1. second reaction intermediate of aqueous-phase cleavage of Si(OH)$_2$F-GeH$_3$, a SiGe cluster model, at the Si-Ge bond by the F⁻ anion, 3 further explicit waters, etchant at 1 mol/L, associative path; at this point: with the bond broken and a new group on the center: ωB97M-V/SMD//B3LYP-D4 IAO-derived charge of the silicon center 2.05 e, leaving Ge atom charge (IAO) -0.34 e
2. clean cubic TaN(100) in a distorted geometry, C atom (bonded to 2 H, N and C; one of 4 alike) of intact adsorbed Zr(NEtMe)4, adsorbed at an areal density of 0.65/nm²: RPBE ΔSCF on r²SCAN+rVV10 geometries (remark: its lab check passed, but had no case like this; the thin slab distorts; the surface is metastable, as it has a lower form; the slab is probably too thin, so it may be 0.4 eV off; the hole is probably overscreened in this small cell) C 1s binding energy (referenced to the Fermi level, calibrated to one measured line) 286.42 eV
3. aluminum diffusion along the (11-21)[1-100] symmetric tilt grain boundary in hexagonal close-packed ruthenium: r²SCAN (remark: this method missed its lab check) relative energy of substitutional Al, referenced to the most stable Al state there 0.00 eV, relative energy of the substitutional Al–vacancy pair on Ru sites, referenced to the most stable Al state there 1.77 eV
4. the reaction Mo(NH3)Br* → Mo(HBr)(NH2)* on Mo/N-terminated β-Mo2N(001): RPBE//rev-vdW-DF2 (remark: the path's real top is probably higher; only an estimate, as no saddle converged) E$_a$ from the adsorbed reactant 2.72 eV
5. RuF5(ads) → RuF4(ads) + F(ads) over Cl-precovered (6.2 per nm²) Ru/Si-terminated RuSi(110) of the CsCl type, slab cell with a surface area of 0.97 nm²: harmonic transition-state theory on RPBE//rev-vdW-DF2 (remark: the surface itself rearranges; an adsorbed state may be short-lived; the saddle has no imaginary mode on a rigid slab; the search may have missed a lower arrangement of the layer; may be too fast, as any rise to the separated fragments isn't counted) lg(k$_{fwd}$/s⁻¹) at 200 °C 12.4, lg(k$_{fwd}$/s⁻¹) at 300 °C 12.5, lg(k$_{fwd}$/s⁻¹) at 400 °C 12.5
6. 4H-SiC (P6$_3$mc), C-on-Si antisite next to vanadium incorporated on the Si sublattice, 4H polytype, charge -1, spin 1, on the quasi-cubic site of Si and the quasi-cubic site of Si, about C1 symmetry, nucleus: Si with 4 C at 1.85 to 1.90 Å, 3.03 Å from the atom with the most spin: DD-PBE0 on HSE06 geometries (remark: the isotropic part lacks core polarization) ²⁹Si isotropic hyperfine coupling constant -18.2 MHz, ²⁹Si dipolar hyperfine coupling T (A∥ = a$_{iso}$ + 2T) -0.79 MHz
7. rutile GeO$_2$ (P4$_2$/mnm), Fe incorporated on the Ge sublattice (FeGe), charge -1, spin 5/2, about D2h symmetry, nucleus: O with 3 Ge at 1.87 to 1.90 Å, 4.44 Å from the atom with the most spin, mean of 8 alike: PBEsol on HSE06 geometries isotropic part of the ¹⁷O hyperfine tensor -0.52 MHz, anisotropic part b of the ¹⁷O hyperfine interaction (A∥ = a$_{iso}$ + 2b) -0.30 MHz, ¹⁷O NQCC 7.84 MHz, net unpaired spin inside the atomic Voronoi polyhedron 0.006 electrons
8. gaseous WCl5(NMe3)⁺, singlet, cation of: pentachloro(trimethylamine)tungsten: ωB97X-D3(BJ) smallest tungsten–chlorine internuclear separation (central atom to ligand) 2.202 Å, longest W–Cl distance from the central atom to a ligand 2.249 Å, W–N distance 2.396 Å, smallest chlorine–tungsten–chlorine angle 88 deg, largest Cl–W–Cl bond angle 171 deg, smallest Cl–W–N valence angle 82 deg
9. single interstitial P atom in a-Ru$_{37}$Ta$_{37}$N$_{26}$, largest interstitial voids as initial sites, relaxed, arithmetic mean over sites: RPBE on r²SCAN geometries (remark: not checked against measurements; a learned potential made the glass) solution energy relative to bulk P -0.15 eV
10. sinoite (Si$_2$N$_2$O), Cr incorporated on the Si sublattice (CrSi), net magnetization 2 μB (q = 0), 3 μB (q = -1): HISS generalized coordinate change ΔQ, charge states 0/-1 2.00 amu^½ Å, peak atomic displacement for the 0/-1 charge-state pair 0.32 Å
11. single Ir adatom at an A step (with a square microfacet) of Au(111): transition-state theory on PBEsol with r²SCAN+rVV10's prefactor (remark: the same calculation in r2SCAN+rVV10 missed its lab check on barriers; the adatom is metastable, as it's lower once it enters or rearranges the surface) hopping rate per path for step descent at 25 °C 0.0012 s⁻¹, hopping rate per path for step descent at 100 °C 1.5 s⁻¹, hopping rate per path for step descent at 250 °C 4900 s⁻¹, hopping rate per path for step descent at 400 °C 440000 s⁻¹
12. slab of hexagonal wurtzite Al$_{0.67}$Sc$_{0.33}$N(0001) in contact on both sides with the (0001) surface of short-circuited ruthenium electrodes, 8 cation planes thick, ordered alloy with zigzag chains of the rarer cation, hcp Ru strained to fit the film, abrupt single-domain model, with 1/3 N added for each outermost cation at its top interface, polarized away from the top interface: r²SCAN+rVV10 (remark: not checked against measurements) out-of-plane polarization ratio P$_{mid}$-film/P$_{bulk}$ 99 %
13. (101) surface of α-cristobalite SiO$_2$ with 4.9 Q³ silanols/nm², band of the rock of CH3 bonded to N (mixed with the bend of OH bonded to Si; the higher in wavenumber of 2 such; one mode per cell) at the reacting site after the step O-HfCl3* + MeNH2 → O-HfCl2(NHMe)* + HCl (earlier: HfCl4 binds at O-H and loses Cl as HCl), simulation cell of 1.6 nm²: PBEsol (remark: such values missed their lab check in r2SCAN+rVV10; another conformer than in r2SCAN+rVV10; the product may have lower forms) harmonic frequency 1088 cm-1
14. the reaction MoF6* → MoF5* + F* on Mo/Si-terminated tetragonal MoSi2(110): rev-vdW-DF2 (remark: DFT didn't follow the whole path) Mo–F distance in the transition state, breaking bond 2.13 Å, TS imaginary mode frequency with a frozen slab (absolute value) 35 cm-1, Bader charge on the adsorbate in the transition state (net) -1.35 e, zero-point energy correction to the forward activation energy -0.01 eV
15. amorphous In-Zn mixed oxide with a molar In-to-Zn ratio of 1:1, In atom (with a share of the trapped electrons; neighbours O at 2.17, 2.18, 2.28, 2.31 and 2.44 Å; nearest metal In at 2.78 Å; 4.45 Å from the defect) at interstitial H (charge -1; as a hydroxyl; nearest metals In at 2.5 Å, In at 2.5 Å, In at 2.7 Å, Zn at 2.8 Å and In at 2.9 Å): HSE06 ΔSCF on r²SCAN geometries (remark: not checked against measurements; a learned potential made the glass; it may ionize in a larger cell; metals trap two of the electrons, and in HSE06 such forms are almost never as stable as charge +1; without the cell's charged background, about 0.2 eV higher per unit of positive charge) In 3d core-level binding energy shift relative to the In average in the defect-free film -0.42 eV
16. Si (Fd-3m), interstitial vanadium atom at a 90° Shockley partial dislocation, Burgers vector 1/6⟨112⟩, line along ⟨110⟩, glide plane (111), core structure: glide set, with the double-period reconstruction, one defect per 15.4 Å of line: r²SCAN nearest-neighbor distance of V at the dislocation core, charge state +1 2.55 Å, Loewdin partial charge of the vanadium atom at the dislocation core, for overall defect charge +1 0.68 e, Hirshfeld moment on the V atom at the dislocation core (q = +1) 2.71 Bohr magnetons, lowest-energy site to core center distance (q = +1) 1.7 Å, excess Voronoi volume, in the undecorated dislocation core, of the lowest-energy site for defect charge +1 3.1 %